{"formula": "tetragonal YMgSn intermetallic", "sg": "I4/mmm", "xc": "r²SCAN", "shear modulus [GPa]": 42.5, "Young's modulus (Y) [GPa]": 104, "Poisson's ratio ν": 0.22, "mass per unit volume [g/cc]": 5.02, "bulk modulus B [GPa]": 61.4, "elastic anisotropy (universal index)": 0.56}